1. bare W(110) versus amorphous SiO2 with 4.1 OH per nm², initial uptake of HfI4 after the inhibitor bis(dimethylamino)dimethylsilane (100 Pa; a layer with a one-molecule gap in each cell wherever it stays), precursor at 10 Pa: transition-state theory on optB88-vdW//r2SCAN+rVV10 (no better than guessing on published processes) (remark: r2SCAN+rVV10 missed its lab check on sticking probabilities; first steps on ideal surfaces, not a film's selectivity; one patch of a glass that a learned potential made; the reference surface relaxed to a lower form; the slab has a lower form; this approach missed its lab check on selectivity; uptake on SiO2 may be too high; uptake on W(110) may be too high) decadic logarithm of the uptake rate ratio r(W(110))/r(SiO2) at 150 °C 0.5, decadic logarithm of the uptake rate ratio r(W(110))/r(SiO2) at 250 °C 1.4, decadic logarithm of the uptake rate ratio r(W(110))/r(SiO2) at 350 °C 2.0
2. a-SiCN:H with 39 at.% H (modeled as Si36N22C28H54), reaction Si-H + CH3OH → Si-OCH3 + H2 of one molecule with one Si-H bond, at one 1.49 Å bond picked for a low product, with the attacked Si bonded to 1 H, 1 N and 2 C, and the leaving H to 1 Si, before the molecule comes: r2SCAN+rVV10 (remark: the glass is a bond-switching model) net Bader charge of the silicon atom under attack 2.83 e, net Bader charge on the departing H -0.68 e
3. free-standing (110) slab of tetragonal (P42/nmc) HfO2 with 6 cation layers, indices for (a, b, c) = (3.6, 3.6, 5.2) Å, 4 H2O(ads) per 26 Å² on each side: r2SCAN+rVV10 (remark: this method missed its lab check; the bare film was held to its symmetry) energy of adsorption on the initially bare film, per H2O (negative when energetically favoured) -1.411 eV
4. MoOCl4* → MoCl4* + O* on the Si-terminated (10-11) surface of hexagonal MoSi2: harmonic transition-state theory on rev-vdW-DF2 (remark: this method missed its lab check on barriers; it probably has a faster way to split; only an estimate, as no saddle converged; further bonds break past the saddle) log10(k1/s⁻¹), forward step, T = 200 °C 6.5, log10(k1/s⁻¹), forward step, T = 300 °C 7.6, log10(k1/s⁻¹), forward step, T = 400 °C 8.5, log10 of the reactive sticking coefficient at 300 °C 0.0
5. Hf(MeCp)2Me(OMe) adsorbed on bare W(110), coverage 0.67 per nm², reacted: split into HfC13H17O (on W) and CH3 (on W), 1 Hf-C bond opened: vdW-DF2 (remark: the same calculation in r2SCAN+rVV10 missed its lab check; other products may be lower) adsorption energy of the reacted state relative to the gas-phase molecule (negative if exothermic) -0.99 eV
6. amorphous SiO2 surface with an OH density of 4.1 nm⁻², reaction O-H* + HfCp(NMe2)3 → O-Hf(C5H5)(NMe2)2* + HNMe2 (HfCp(NMe2)3 = (cyclopentadienyl)tris(dimethylamido)hafnium) at a full inhibitor layer of 1,2,4-triazole (bound by triazole + OH* → C2H2N3* + H2O; 3.4 per nm²), less one molecule per cell,, 1.45 nm² surface unit cell, gas-phase pressure of 10 Pa: transition-state theory on r2SCAN+rVV10 (remark: not checked against measurements; from a constrained structure, not a true saddle; one patch of a glass that a learned potential made; the slab has a lower form; with estimated vibrations) Arrhenius activation energy for reaction from the adsorbed state (250 °C) 0.46 eV, log₁₀ of the Arrhenius prefactor for the surface reaction starting from the adsorbed state, in s⁻¹, at 250 °C 10.2, common logarithm of the forward reaction rate coefficient (per second, from the adsorbed state) at 250 °C 5.8, lg(k_rev/s⁻¹), T = 250 °C 1.6, log10 of the reaction probability per surface collision at 250 °C -5.5
7. gaseous ScCl3(C2H4)⁺, doublet, rearranged, cation of: trichloro(ethylene)scandium: ωB97X-D3(BJ) smallest Sc–Cl separation 2.225 Å, smallest Sc–C separation 2.555 Å
8. interstitial C solute at the asymmetric Σ75 CSL boundary (3 -4 0)/(2 -11 10) (misorientation angle 52.2°) in CsCl-structure RuAl, site no. 40 of 125 in order of increasing energy from a machine-learning potential, 0.75 solutes per nm²: RPBE (remark: not checked against measurements; the solute changed the boundary's structure) energy of segregation from the most favourable site in bulk RuAl (negative if exothermic) -0.18 eV
9. aqueous-phase reaction of Al(OH)2(OAl(OH)2(H2O))(H2O) with HCl to give AlCl(OH)2(H2O) and Al(OH)3(H2O), solutes in molecular (undissociated) form, 1 M in pure water, implicit solvation only: PBE0-D3(BJ)/SMD//B3LYP-D4 (remark: checked against only a few measurements) free energy of reaction ΔGr (T = 25 °C) 1.4 kJ/mol
10. tungsten carbide [#187]: r²SCAN bulk DOS at the Fermi level 0.135 states/(eV atom)
11. gaseous Ca(allyl)2⁺, doublet, cation of: bis(allyl)calcium: ωB97X-D3(BJ) q_Hirshfeld(Ca) 0.83 e, least positive Hirshfeld charge on one allyl ligand -0.18 e, most positive Hirshfeld charge on one allyl ligand 0.35 e, Ca Hirshfeld spin population 0.07, lowest Hirshfeld spin population on one allyl ligand 0.00, highest Hirshfeld spin population on one allyl ligand 0.92
12. Zr–Sn pair (neutral atoms, isolated), lowest potential curve found, separated-atom asymptote set to zero: scalar-relativistic PBE0 (remark: not checked against measurements) interaction energy ΔE_int at 0.7 Å 990.5 eV, interaction energy ΔE_int at 0.8 Å 589.0 eV, interaction energy ΔE_int at 0.9 Å 363.2 eV, interaction energy ΔE_int at 1 Å 233.6 eV, interaction energy ΔE_int at 1.1 Å 154.8 eV, interaction energy ΔE_int at 1.2 Å 104.2 eV
13. gaseous Ir(OH)⁺, quartet, cation of: hydroxoiridium: B2GP-PLYP-D3(BJ)//ωB97X-D3(BJ) (remark: the doublet is spin-contaminated, so the true gap may differ much) Eel(doublet) − Eel(quartet) 0.34 eV
14. electron-induced heterolytic cleavage MoHCl → MoCl⁺ + H⁻ in the gas phase: CCSD(T)//ωB97X-D3(BJ) (remark: not checked against measurements) 0 K thermochemical limit for the reaction 9.87 eV
15. S substituting for Cu at the metastable form of the coincidence interface of Al-terminated θ-CuAl2(001) with N-terminated WC-type TaN(0001), one solute atom per 1.08 nm², matched at 3:15 surface cells, rotated by 15°, TaN strained by 0.1% and -3.7%: PBEsol (remark: the same calculation in r2SCAN missed its lab check; an idealized interface, with no sites tried inside the TaN; the clean interface may be only metastable; a lower structure may exist; the fracture surfaces are metastable; a lower, rearranged form isn't counted; the conductor would break within itself first) solute-induced change in the work of separation per solute atom in the Rice-Wang model, solute on the CuAl2 side after fracture (negative = embrittling) -0.84 eV
16. gaseous GaMe, name: methylgallium: ωB97X-D3(BJ) zero-point vibrational energy (ZPVE) 0.918 eV, lowest harmonic wavenumber ν̃_min 490 cm^-1, largest harmonic wavenumber 3106 cm^-1
17. Mo(110)-(2×1) with 0.5 ML of O in threefold hollow sites, surface Mo atom (bonded to 2 O and 10 Mo, and to C of the adsorbate; 1.2 Å below the adsorbate-free surface's top heavy atom; one of 2 alike) beside reacted Mo(CO)6 (split into C5MoO5 (on Mo and O) and CO (on Mo)), adsorbed at a surface density of 0.89 × 10¹⁴ per cm²: r2SCAN ΔSCF on r2SCAN+rVV10 geometries (remark: its lab check passed, but had no case like this; other products may be lower) BE(Mo 3d5/2) relative to the Fermi edge with single-line experimental calibration 228.19 eV, Mo 3d5/2 BE shift from the substrate signal 0.29 eV, initial-state Mo 3d5/2 chemical shift referenced to the substrate signal 0.33 eV, screening component of the substrate-referenced molybdenum 3d5/2 binding-energy shift -0.04 eV
18. Σ = 3 asymmetrical [1-10] tilt boundary (77-2)/(1 1 10) in b.c.c. niobium: PBEsol (remark: the same calculation in r2SCAN missed its lab check) grain boundary formation energy 0.972 J/m2
19. Pd2Si [P-62m], interstitial Si: PBEsol + defect scattering theory (remark: not checked against measurements; the crystal distorts easily, so it may depend on the cell; a host atom left its site as it relaxed; may depend on the cell's size; may not be converged with the cell's size) Tr(Δρ0)/(3c) (c → 0) 40.6 μΩ cm per at.%
20. amorphous-phase InGaZnO4, Zn atom (bonded to 4 O; 3.21 Å from the defect) at an O vacancy holding one H (charge -1; as H on metal; the missing O was bonded to 1 Ga and 2 Zn; nearest metals Ga at 1.7 Å, Zn at 1.9 Å, Zn at 2.1 Å, Ga at 3.2 Å and Ga at 3.6 Å): r²SCAN (remark: such values missed their lab check; a learned potential made the glass; it may ionize in a larger cell; metals trap two of the electrons, and in HSE06 such forms are almost never as stable as charge +1) ⁶⁷Zn C_Q -18.5 MHz, EFG tensor asymmetry 0.77
21. amorphous In-Ga-Zn-O (In:Ga:Zn = 2:2:1), O atom (of a hydroxyl; neighbours Ga at 1.92 Å (which has 5 O), Zn at 2.00 Å (4 O); H at 0.995 Å; 1.0 Å from the defect) at interstitial H (charge +1; as a hydroxyl; nearest metals Ga at 2.3 Å, Zn at 2.5 Å, Zn at 2.9 Å, In at 3.0 Å and In at 3.1 Å): r²SCAN (remark: such values missed their lab check; a learned potential made the glass) ¹⁷O C_Q 5.87 MHz, EFG tensor asymmetry 0.40
22. gas-phase dissociative electron attachment e⁻ + tBuBr → CH3CBr(CH2)CH3⁻ (as loosely held pieces) + H, parent molecule: tert-butyl bromide: ωB97M-V//ωB97X-D3(BJ) (remark: not checked against measurements) 0 K thermochemical limit for the reaction 0.89 eV
23. Y-doped wurtzite AlN with Y on 16.7% of cation sites, 0 GPa, one Al40Y8N48 quasirandom supercell, spatially uniform +P to −P switching through P6_3/mmc: r²SCAN (remark: not checked against measurements) activation barrier for ferroelectric switching 245.9 meV per formula unit, E_reversed − E_initial (dopants fixed in place) 5.0 meV per formula unit
24. vitreous Al2O3, one N2 molecule, guest in the most stable position of one cell, its centre 2.32 Å from the nearest atom of the empty glass, nearest guest–host pair N–Al at 2.14 Å: r2SCAN on r2SCAN+rVV10 geometries (remark: not checked against measurements; a learned potential made the glass; for the intact gas, which may also react with the glass) solution energy E_sol (gas-phase reference, negative = bound) 1.06 eV
25. aqueous half-reaction [MoOF5]²⁻ + H⁺ + e⁻ ⇌ [MoF5(OH)]²⁻: LC-ωPBE-D3(BJ)/SMD//B3LYP-D4 with no outer waters (remark: the same calculation in ωB97M-V/SMD missed its lab check; the method's mean absolute error on like measurements is 0.44 V) standard reduction potential E° versus the standard hydrogen electrode -0.15 V
26. AlCl3 adsorbed on graphite(0001), associative (non-dissociative) adsorption at 0.77 nm⁻²: rev-vdW-DF2//r2SCAN+rVV10 (remark: not checked against measurements) adsorption energy referenced to half a gas-phase Al2Cl6 molecule 0.11 eV
27. aqueous half-reaction [VO(OH)3] + H2O + H⁺ + e⁻ ⇌ [VO(OH)2(H2O)2]: PBE0-D3(BJ)/SMD//B3LYP-D4 with no outer waters (remark: the same calculation in ωB97M-V/SMD missed its lab check; the method's mean absolute error on like measurements is 0.38 V) standard reduction potential E° versus the standard hydrogen electrode 0.32 V
28. tungsten on the gallium site with added hydrogen near the interface of a-Al2O3 on a-InGa3Zn2O8, distance from interface 1 into the amorphous InGa3Zn2O8: 6.3 Å: HSE06 (remark: one site in one model; the glass itself may hold the carrier; includes a wider rearrangement of the stack; an unsure charge correction; this method missed its lab check) E(+4/+3) − EV, with EV of amorphous InGa3Zn2O8 2.45 eV
29. H interstitial in amorphous In2O3: DD-PBE0 (remark: a learned potential made the glass; not checked against measurements; leaves out levels buried in the valence band; some of its traps are shallow in r2SCAN, and may ionise in a larger cell) standard deviation over sites of the filled Kohn-Sham defect level (charge -1, as a hydroxyl beside two trapped electrons) 0.33 eV
30. gaseous RhF2(NH2)⁺, quartet, cation of: amidodifluororhodium: B2GP-PLYP-D3(BJ)//ωB97X-D3(BJ) (remark: the doublet is spin-contaminated, so the true gap may differ much; a ground state's spin is unsure) Eel(doublet) − Eel(quartet) 0.11 eV
31. the reaction CH2* → CH* + H* on Al/Rh-terminated RhAl(110): RPBE//rev-vdW-DF2 activation energy (Ea) relative to the adsorbed reactant state 0.74 eV
32. He–Nb pair (neutral atoms, isolated), most stable electronic state found within the spin-unrestricted approach: scalar-relativistic LDA (remark: unlike r2SCAN's) difference between the numbers of majority- and minority-spin electrons at 0.45 Å 1, difference between the numbers of majority- and minority-spin electrons at 0.5 Å 1, difference between the numbers of majority- and minority-spin electrons at 0.6 Å 1, difference between the numbers of majority- and minority-spin electrons at 0.7 Å 1, difference between the numbers of majority- and minority-spin electrons at 0.8 Å 1, difference between the numbers of majority- and minority-spin electrons at 0.9 Å 1